Crystal  Space group  Method  Result
Ca2PtSn3  Cm  r2SCAN meta-GGA  mean Bader charge (Ca) 1.38 e; mean Bader charge (Pt) -1.57 e; mean Bader charge (Sn) -0.39 e
DyRhIn5  P4/mmm  r2SCAN meta-GGA  mean Bader charge (Dy) 1.36 e; mean Bader charge (Rh) -0.99 e; mean Bader charge (In) -0.08 e
ordered Hf1.5Zr1.5Co2  #38  r2SCAN meta-GGA  mean Bader charge (Hf) 0.85 e; mean Bader charge (Zr) 1.23 e; mean Bader charge (Co) -1.55 e
Al3Pt4Sr2  #64  r2SCAN meta-GGA  mean Bader charge (Sr) 1.36 e; mean Bader charge (Pt) -2.02 e; mean Bader charge (Al) 1.79 e